Relaxed structures from a DFT study of the Ga vacancy at the threading edge (a-type) dislocation in GaN (P63mc)

They can include metastable forms and reference structures, such as a clean host or a free molecule. Learned potentials proposed many of the starting structures, and made any amorphous part.

The defect in the dipole's cell (Ga339N340, net moment 1 μB), relaxed in r2SCAN:
679
Lattice="27.1075 0 -0.0001 1.6682 27.6389 -0.0003 0 0 10.3674" pbc="T T T"
Ga 16.126 0.268 -0.001
Ga 12.722 0.468 -0.001
Ga 9.318 0.655 -0.001
Ga 19.713 16.661 0.01
Ga 22.596 16.655 0.01
Ga 16.782 17.02 0.004
Ga 25.529 17.011 0.004
Ga 1.432 17.227 0
Ga 13.779 17.232 0
Ga 4.503 17.371 -0.001
Ga 10.717 17.373 -0.001
Ga 23.644 19.749 0
Ga 18.659 19.761 0
Ga 15.543 19.943 0
Ga 26.766 19.924 -0.001
Ga 2.827 20.074 -0.001
Ga 12.387 20.089 0
Ga 21.143 22.211 0.006
Ga 19.453 25.105 0.001
Ga 22.836 25.084 0.001
Ga 16.02 25.329 0
Ga 26.274 25.272 0
Ga 2.571 25.444 -0.001
Ga 12.631 25.516 -0.001
N 18.024 8.416 1.946
N 21.158 8.369 1.945
N 24.297 8.422 1.945
N 14.93 8.558 1.945
N 27.401 8.573 1.944
N 3.315 8.8 1.935
N 11.913 8.774 1.938
N 6.132 9.196 1.886
N 9.095 9.172 1.89
N 19.624 11.161 1.936
N 22.693 11.161 1.936
N 16.588 11.305 1.938
N 25.734 11.308 1.937
N 1.619 11.541 1.937
N 13.599 11.53 1.939
N 4.556 11.832 1.922
N 10.667 11.816 1.923
N 7.616 11.942 1.918
N 21.157 13.895 1.925
N 18.151 14.033 1.929
N 24.165 14.029 1.928
N 15.184 14.292 1.939
N 27.135 14.292 1.938
N 3.011 14.528 1.934
N 12.206 14.523 1.935
N 6.067 14.66 1.932
N 9.159 14.658 1.933
N 19.688 16.714 1.906
N 22.623 16.706 1.906
N 16.78 17.045 1.94
N 25.533 17.033 1.939
N 1.43 17.245 1.939
N 13.781 17.252 1.94
N 4.5 17.381 1.94
N 7.612 17.428 1.94
N 10.72 17.385 1.941
N 18.64 19.746 1.927
N 23.666 19.733 1.926
N 26.783 19.928 1.94
N 15.526 19.951 1.942
N 2.834 20.072 1.945
N 12.38 20.09 1.946
N 6.018 20.153 1.947
N 9.206 20.16 1.947
N 16.132 0.238 1.967
N 19.483 0.154 1.965
N 22.832 0.186 1.965
N 26.234 0.334 1.963
N 12.727 0.436 1.967
N 2.537 0.508 1.964
N 9.32 0.632 1.97
N 5.943 0.659 1.97
N 17.841 2.905 1.961
N 21.153 2.877 1.96
N 24.483 2.936 1.96
N 14.502 3.021 1.963
N 0.752 3.076 1.961
N 11.099 3.225 1.968
N 4.17 3.265 1.967
N 7.637 3.437 1.981
N 19.528 5.614 1.955
N 22.788 5.621 1.954
N 16.265 5.687 1.957
N 26.069 5.709 1.956
N 12.964 5.841 1.962
N 2.287 5.874 1.96
N 5.702 6.148 1.972
N 9.562 6.115 1.974
N 21.144 22.206 1.994
N 17.582 22.517 1.966
N 24.714 22.488 1.964
N 14.206 22.726 1.959
N 28.103 22.68 1.956
N 4.321 22.817 1.955
N 10.9 22.847 1.957
N 7.615 22.876 1.956
N 19.454 25.075 1.974
N 22.837 25.053 1.974
N 26.274 25.236 1.964
N 16.023 25.297 1.966
N 2.57 25.411 1.961
N 5.943 25.549 1.962
N 12.632 25.491 1.964
N 9.285 25.581 1.963
Ga 19.995 18.546 2.538
Ga 22.312 18.536 2.538
Ga 19.491 2.007 2.59
Ga 22.826 2.037 2.589
Ga 16.152 2.091 2.59
Ga 26.199 2.172 2.591
Ga 2.497 2.349 2.593
Ga 12.763 2.284 2.593
Ga 5.928 2.521 2.596
Ga 9.338 2.495 2.597
Ga 17.879 4.749 2.589
Ga 21.158 4.72 2.589
Ga 24.446 4.777 2.589
Ga 0.663 4.912 2.589
Ga 14.579 4.864 2.59
Ga 4.057 5.105 2.594
Ga 11.206 5.067 2.595
Ga 7.647 5.305 2.634
Ga 16.429 7.527 2.591
Ga 19.576 7.454 2.59
Ga 22.743 7.461 2.59
Ga 25.899 7.546 2.59
Ga 1.899 7.698 2.591
Ga 13.331 7.671 2.592
Ga 4.909 7.91 2.591
Ga 10.319 7.885 2.593
Ga 21.158 10.201 2.589
Ga 18.066 10.251 2.591
Ga 24.254 10.257 2.59
Ga 15.022 10.401 2.59
Ga 27.304 10.414 2.589
Ga 3.191 10.641 2.586
Ga 12.032 10.621 2.587
Ga 6.11 10.985 2.585
Ga 9.113 10.969 2.586
Ga 19.619 12.982 2.587
Ga 22.695 12.982 2.587
Ga 16.596 13.14 2.586
Ga 25.723 13.142 2.586
Ga 1.595 13.386 2.586
Ga 13.621 13.378 2.586
Ga 4.572 13.644 2.588
Ga 10.648 13.632 2.588
Ga 7.613 13.743 2.587
Ga 21.154 15.7 2.574
Ga 18.151 15.86 2.583
Ga 24.161 15.853 2.583
Ga 15.211 16.14 2.589
Ga 27.105 16.137 2.588
Ga 3.002 16.356 2.589
Ga 12.213 16.353 2.589
Ga 6.067 16.48 2.589
Ga 9.156 16.478 2.589
Ga 16.998 18.882 2.577
Ga 25.309 18.868 2.576
Ga 1.301 19.077 2.583
Ga 13.907 19.087 2.584
Ga 4.447 19.21 2.585
Ga 10.773 19.215 2.586
Ga 7.613 19.257 2.587
Ga 19.216 21.509 2.6
Ga 23.077 21.492 2.602
Ga 26.478 21.741 2.584
Ga 15.822 21.768 2.584
Ga 2.696 21.898 2.585
Ga 12.518 21.92 2.586
Ga 5.982 21.984 2.586
Ga 9.248 21.992 2.587
Ga 21.143 24.126 2.577
Ga 24.604 24.323 2.586
Ga 17.684 24.357 2.587
Ga 28.018 24.511 2.587
Ga 14.283 24.564 2.588
Ga 4.285 24.652 2.588
Ga 7.619 24.715 2.589
Ga 10.938 24.686 2.589
Ga 19.466 26.947 2.589
Ga 22.826 26.923 2.589
Ga 16.059 27.144 2.59
Ga 26.233 27.075 2.59
Ga 2.535 27.248 2.591
Ga 12.656 27.34 2.591
Ga 5.934 27.394 2.591
Ga 9.293 27.432 2.591
Ga 7.606 8.457 2.716
N 21.159 4.737 4.547
N 17.882 4.765 4.548
N 24.445 4.797 4.546
N 0.657 4.935 4.548
N 16.436 7.522 4.537
N 19.578 7.455 4.538
N 22.741 7.463 4.537
N 25.892 7.544 4.535
N 1.88 7.686 4.53
N 13.349 7.657 4.533
N 4.872 7.883 4.52
N 10.352 7.857 4.523
N 7.604 8.159 4.509
N 18.061 10.238 4.532
N 21.158 10.194 4.531
N 24.259 10.245 4.531
N 15.012 10.379 4.531
N 27.313 10.393 4.53
N 3.2 10.62 4.526
N 12.021 10.598 4.529
N 6.125 10.942 4.503
N 9.097 10.923 4.506
N 19.612 12.966 4.523
N 22.701 12.967 4.523
N 16.573 13.11 4.526
N 25.746 13.113 4.525
N 1.614 13.361 4.529
N 13.602 13.351 4.53
N 4.588 13.62 4.521
N 10.631 13.606 4.523
N 7.612 13.721 4.518
N 21.153 15.682 4.506
N 18.109 15.81 4.514
N 24.203 15.803 4.513
N 15.189 16.11 4.532
N 27.128 16.109 4.531
N 3.019 16.337 4.53
N 12.197 16.332 4.531
N 6.073 16.466 4.529
N 9.149 16.464 4.529
N 19.663 18.449 4.484
N 22.645 18.435 4.482
N 16.887 18.866 4.519
N 25.421 18.851 4.517
N 1.342 19.066 4.533
N 13.867 19.074 4.534
N 4.461 19.206 4.536
N 10.76 19.209 4.537
N 7.613 19.255 4.537
N 2.698 21.915 4.549
N 12.516 21.933 4.55
N 5.983 21.998 4.547
N 9.248 22.005 4.547
N 19.491 2.031 4.554
N 16.149 2.119 4.555
N 22.829 2.065 4.553
N 26.201 2.206 4.552
N 12.759 2.315 4.559
N 2.498 2.383 4.557
N 5.93 2.546 4.567
N 9.334 2.519 4.567
N 14.584 4.883 4.551
N 4.051 5.131 4.558
N 11.209 5.092 4.56
N 7.642 5.318 4.592
N 19.218 21.519 4.58
N 23.07 21.499 4.581
N 15.819 21.785 4.556
N 26.479 21.76 4.555
N 21.14 24.172 4.56
N 17.68 24.396 4.557
N 24.605 24.363 4.556
N 28.021 24.547 4.552
N 14.278 24.594 4.554
N 4.288 24.68 4.552
N 7.62 24.738 4.552
N 10.936 24.709 4.553
N 19.46 26.98 4.56
N 22.83 26.956 4.559
N 26.237 27.113 4.554
N 16.052 27.179 4.557
N 2.539 27.285 4.554
N 5.937 27.424 4.557
N 12.651 27.37 4.559
N 9.292 27.457 4.558
Ga 19.482 0.183 5.183
Ga 22.838 0.221 5.182
Ga 16.124 0.272 5.182
Ga 26.238 0.371 5.182
Ga 2.541 0.544 5.183
Ga 12.721 0.47 5.183
Ga 5.943 0.683 5.183
Ga 9.317 0.656 5.183
Ga 17.841 2.927 5.18
Ga 21.155 2.899 5.18
Ga 14.499 3.048 5.18
Ga 24.486 2.963 5.179
Ga 0.752 3.108 5.18
Ga 4.17 3.3 5.18
Ga 11.097 3.256 5.18
Ga 7.636 3.449 5.182
Ga 19.53 5.624 5.178
Ga 22.787 5.633 5.178
Ga 16.269 5.696 5.177
Ga 26.065 5.721 5.175
Ga 2.28 5.886 5.171
Ga 12.97 5.85 5.173
Ga 9.559 6.138 5.17
Ga 5.704 6.177 5.169
Ga 18.025 8.409 5.18
Ga 21.158 8.366 5.18
Ga 24.296 8.416 5.179
Ga 14.933 8.541 5.181
Ga 27.398 8.558 5.179
Ga 3.306 8.777 5.178
Ga 11.921 8.75 5.18
Ga 6.161 9.139 5.157
Ga 9.061 9.114 5.159
Ga 19.62 11.148 5.18
Ga 22.696 11.149 5.18
Ga 16.575 11.281 5.18
Ga 25.746 11.285 5.18
Ga 1.63 11.517 5.177
Ga 13.588 11.504 5.178
Ga 4.576 11.803 5.174
Ga 10.646 11.786 5.174
Ga 7.615 11.917 5.172
Ga 21.156 13.884 5.175
Ga 18.13 14 5.179
Ga 24.186 13.995 5.179
Ga 15.165 14.263 5.177
Ga 27.154 14.264 5.177
Ga 3.029 14.505 5.179
Ga 12.188 14.498 5.18
Ga 6.074 14.644 5.179
Ga 9.151 14.642 5.179
Ga 19.659 16.664 5.168
Ga 22.652 16.655 5.168
Ga 16.758 17.021 5.174
Ga 25.555 17.01 5.174
Ga 1.447 17.228 5.182
Ga 13.764 17.233 5.182
Ga 4.509 17.372 5.182
Ga 7.612 17.422 5.181
Ga 10.711 17.374 5.182
Ga 18.474 19.742 5.191
Ga 23.834 19.726 5.191
Ga 26.843 19.934 5.182
Ga 15.466 19.954 5.182
Ga 2.854 20.077 5.181
Ga 12.36 20.093 5.182
Ga 6.023 20.159 5.181
Ga 9.201 20.165 5.181
Ga 21.135 22.318 5.236
Ga 24.717 22.53 5.194
Ga 17.574 22.559 5.194
Ga 28.106 22.713 5.183
Ga 4.323 22.84 5.181
Ga 14.202 22.753 5.183
Ga 7.615 22.895 5.181
Ga 10.899 22.866 5.182
Ga 19.443 25.119 5.186
Ga 22.844 25.096 5.186
Ga 16.016 25.333 5.185
Ga 26.278 25.275 5.185
Ga 2.574 25.447 5.183
Ga 12.628 25.52 5.183
Ga 5.945 25.576 5.182
Ga 9.284 25.605 5.182
Ga 21.158 19.148 5.298
N 19.483 0.161 7.15
N 22.836 0.194 7.148
N 26.236 0.336 7.146
N 2.538 0.509 7.148
N 17.841 2.908 7.144
N 21.154 2.88 7.143
N 24.485 2.939 7.143
N 14.5 3.024 7.147
N 0.752 3.077 7.145
N 19.528 5.615 7.138
N 22.788 5.622 7.138
N 16.264 5.688 7.141
N 26.069 5.709 7.14
N 12.964 5.842 7.146
N 2.287 5.874 7.144
N 18.024 8.417 7.129
N 21.158 8.37 7.129
N 24.297 8.423 7.128
N 14.93 8.558 7.129
N 27.401 8.572 7.128
N 3.315 8.799 7.119
N 11.913 8.774 7.122
N 6.132 9.195 7.07
N 9.094 9.172 7.074
N 19.625 11.162 7.12
N 22.692 11.163 7.119
N 16.587 11.303 7.123
N 25.735 11.305 7.122
N 1.62 11.539 7.121
N 13.598 11.528 7.122
N 4.557 11.831 7.105
N 10.667 11.815 7.107
N 7.616 11.941 7.101
N 21.157 13.903 7.103
N 18.148 14.029 7.115
N 24.169 14.023 7.114
N 15.181 14.287 7.122
N 27.139 14.286 7.121
N 3.013 14.526 7.118
N 12.204 14.521 7.119
N 6.068 14.659 7.116
N 9.158 14.657 7.116
N 19.682 16.709 7.097
N 22.631 16.698 7.097
N 16.764 17.04 7.119
N 25.55 17.027 7.118
N 1.441 17.244 7.124
N 13.77 17.251 7.124
N 4.505 17.381 7.124
N 7.612 17.428 7.124
N 10.715 17.385 7.124
N 21.159 19.511 7.073
N 18.44 19.774 7.132
N 23.869 19.756 7.131
N 26.858 19.939 7.128
N 15.452 19.963 7.129
N 2.86 20.076 7.129
N 12.353 20.095 7.131
N 6.024 20.155 7.131
N 9.199 20.162 7.131
N 14.2 22.733 7.143
N 28.109 22.687 7.141
N 4.324 22.82 7.139
N 7.615 22.879 7.14
N 10.897 22.85 7.141
N 26.276 25.241 7.148
N 16.019 25.303 7.15
N 2.572 25.414 7.145
N 12.63 25.495 7.148
N 5.943 25.551 7.146
N 9.284 25.583 7.147
N 16.128 0.246 7.15
N 12.725 0.439 7.15
N 9.319 0.633 7.154
N 5.943 0.66 7.154
N 11.098 3.226 7.152
N 4.17 3.266 7.15
N 7.637 3.438 7.165
N 5.702 6.148 7.155
N 9.561 6.115 7.157
N 21.138 22.315 7.187
N 17.575 22.532 7.152
N 24.717 22.501 7.151
N 19.446 25.099 7.158
N 22.843 25.076 7.157
Ga 19.741 18.517 7.719
Ga 22.568 18.502 7.718
Ga 19.491 2.011 7.774
Ga 22.828 2.042 7.774
Ga 16.15 2.096 7.775
Ga 26.2 2.174 7.775
Ga 2.497 2.35 7.777
Ga 12.762 2.286 7.777
Ga 5.928 2.521 7.78
Ga 9.337 2.496 7.781
Ga 21.158 4.722 7.773
Ga 17.879 4.751 7.773
Ga 24.447 4.779 7.773
Ga 0.663 4.913 7.773
Ga 14.579 4.866 7.774
Ga 4.057 5.105 7.777
Ga 11.205 5.068 7.779
Ga 7.646 5.305 7.818
Ga 16.429 7.528 7.775
Ga 19.576 7.454 7.774
Ga 22.743 7.461 7.774
Ga 25.899 7.547 7.774
Ga 1.899 7.697 7.775
Ga 13.331 7.671 7.776
Ga 4.909 7.91 7.775
Ga 10.318 7.885 7.777
Ga 21.158 10.202 7.773
Ga 18.066 10.251 7.774
Ga 24.253 10.257 7.774
Ga 15.021 10.4 7.774
Ga 27.305 10.412 7.774
Ga 3.192 10.64 7.769
Ga 12.031 10.62 7.771
Ga 6.11 10.984 7.769
Ga 9.113 10.968 7.77
Ga 19.621 12.983 7.769
Ga 22.692 12.983 7.769
Ga 16.592 13.137 7.772
Ga 25.727 13.137 7.771
Ga 1.598 13.383 7.77
Ga 13.618 13.375 7.77
Ga 4.574 13.642 7.772
Ga 10.647 13.63 7.772
Ga 7.613 13.742 7.771
Ga 21.154 15.7 7.761
Ga 18.134 15.848 7.763
Ga 24.179 15.84 7.764
Ga 15.2 16.133 7.769
Ga 27.118 16.129 7.769
Ga 3.009 16.353 7.772
Ga 12.207 16.35 7.773
Ga 6.069 16.478 7.773
Ga 9.154 16.477 7.773
Ga 16.885 18.879 7.787
Ga 25.424 18.863 7.787
Ga 1.343 19.076 7.775
Ga 13.865 19.086 7.776
Ga 4.461 19.21 7.773
Ga 10.76 19.214 7.774
Ga 7.613 19.257 7.773
Ga 19.233 21.496 7.76
Ga 23.053 21.472 7.758
Ga 26.48 21.745 7.763
Ga 15.818 21.773 7.765
Ga 2.7 21.901 7.768
Ga 12.514 21.923 7.769
Ga 5.983 21.986 7.77
Ga 9.247 21.994 7.771
Ga 21.141 24.175 7.79
Ga 24.602 24.33 7.774
Ga 17.684 24.366 7.774
Ga 28.02 24.515 7.773
Ga 14.281 24.568 7.773
Ga 4.286 24.654 7.772
Ga 7.619 24.717 7.773
Ga 10.937 24.688 7.773
Ga 22.831 26.936 7.775
Ga 19.461 26.96 7.775
Ga 16.057 27.148 7.775
Ga 26.234 27.079 7.774
Ga 2.536 27.25 7.775
Ga 12.655 27.342 7.775
Ga 5.934 27.396 7.775
Ga 9.293 27.433 7.775
Ga 7.606 8.456 7.9
N 19.491 2.03 9.739
N 16.149 2.118 9.74
N 22.829 2.064 9.737
N 26.201 2.205 9.736
N 12.759 2.314 9.743
N 2.498 2.382 9.741
N 21.159 4.736 9.731
N 17.881 4.764 9.732
N 24.445 4.797 9.731
N 0.657 4.935 9.732
N 14.584 4.883 9.734
N 4.051 5.131 9.742
N 11.209 5.092 9.744
N 16.436 7.523 9.72
N 19.578 7.455 9.722
N 22.742 7.463 9.721
N 25.892 7.545 9.719
N 1.878 7.688 9.714
N 13.35 7.658 9.717
N 4.871 7.884 9.704
N 10.352 7.858 9.707
N 7.604 8.16 9.693
N 18.059 10.238 9.715
N 21.158 10.194 9.715
N 24.26 10.245 9.714
N 15.016 10.384 9.716
N 27.31 10.398 9.715
N 3.198 10.622 9.71
N 12.023 10.599 9.713
N 6.124 10.944 9.687
N 9.098 10.924 9.69
N 19.61 12.962 9.705
N 22.703 12.963 9.704
N 16.584 13.123 9.711
N 25.734 13.127 9.71
N 1.608 13.365 9.713
N 13.607 13.354 9.714
N 4.586 13.622 9.705
N 10.634 13.608 9.707
N 7.612 13.722 9.702
N 21.153 15.647 9.681
N 18.149 15.845 9.695
N 24.161 15.841 9.695
N 15.21 16.117 9.715
N 27.105 16.116 9.714
N 3.009 16.339 9.715
N 12.207 16.334 9.716
N 6.07 16.468 9.714
N 9.152 16.465 9.714
N 19.974 18.494 9.69
N 22.327 18.487 9.69
N 25.285 18.849 9.733
N 17.02 18.862 9.733
N 1.293 19.067 9.727
N 13.915 19.074 9.728
N 4.446 19.206 9.724
N 10.775 19.209 9.725
N 7.613 19.255 9.724
N 19.228 21.541 9.737
N 23.062 21.525 9.734
N 15.833 21.778 9.736
N 26.466 21.754 9.734
N 2.691 21.912 9.732
N 12.523 21.929 9.733
N 5.981 21.996 9.731
N 9.25 22.003 9.731
N 17.682 24.395 9.744
N 24.603 24.363 9.743
N 28.018 24.541 9.737
N 14.282 24.589 9.74
N 4.286 24.677 9.736
N 7.62 24.736 9.736
N 10.937 24.707 9.737
N 19.461 26.975 9.747
N 22.829 26.952 9.746
N 26.236 27.112 9.739
N 16.053 27.177 9.742
N 2.538 27.283 9.738
N 5.937 27.423 9.741
N 12.652 27.368 9.743
N 9.293 27.456 9.742
N 5.93 2.545 9.751
N 9.334 2.518 9.752
N 7.642 5.318 9.776
N 21.141 24.151 9.77
N 21.152 19.129 10.098
Ga 6.161 9.139 10.341
Ga 9.061 9.115 10.343
Ga 19.482 0.18 10.366
Ga 22.837 0.218 10.366
Ga 26.238 0.37 10.366
Ga 2.54 0.542 10.366
Ga 5.943 0.682 10.366
Ga 17.841 2.926 10.364
Ga 21.155 2.898 10.364
Ga 14.5 3.047 10.364
Ga 24.485 2.963 10.363
Ga 0.752 3.107 10.363
Ga 4.17 3.3 10.363
Ga 11.097 3.256 10.364
Ga 7.636 3.449 10.366
Ga 19.53 5.623 10.362
Ga 22.787 5.632 10.362
Ga 16.269 5.696 10.361
Ga 26.065 5.721 10.359
Ga 2.28 5.887 10.355
Ga 12.971 5.851 10.356
Ga 9.559 6.138 10.354
Ga 5.704 6.177 10.352
Ga 18.024 8.409 10.364
Ga 21.158 8.365 10.364
Ga 24.297 8.416 10.363
Ga 14.934 8.544 10.365
Ga 27.396 8.56 10.363
Ga 3.305 8.778 10.362
Ga 11.921 8.751 10.364
Ga 19.618 11.145 10.365
Ga 22.698 11.147 10.365
Ga 16.579 11.288 10.364
Ga 25.742 11.293 10.364
Ga 1.629 11.519 10.362
Ga 13.589 11.506 10.362
Ga 4.575 11.804 10.358
Ga 10.647 11.787 10.359
Ga 7.615 11.918 10.356
Ga 21.156 13.863 10.366
Ga 18.143 14.016 10.363
Ga 24.172 14.013 10.363
Ga 15.17 14.268 10.364
Ga 27.149 14.269 10.363
Ga 3.026 14.506 10.364
Ga 12.191 14.5 10.364
Ga 6.073 14.645 10.363
Ga 9.152 14.642 10.363
Ga 7.612 17.422 10.366
Ga 6.016 20.157 10.366
Ga 9.208 20.163 10.366
Ga 17.589 22.548 10.359
Ga 24.704 22.52 10.358
Ga 14.212 22.744 10.364
Ga 28.096 22.703 10.363
Ga 4.319 22.836 10.365
Ga 7.616 22.893 10.365
Ga 10.903 22.862 10.365
Ga 5.945 25.574 10.366
Ga 9.285 25.603 10.366
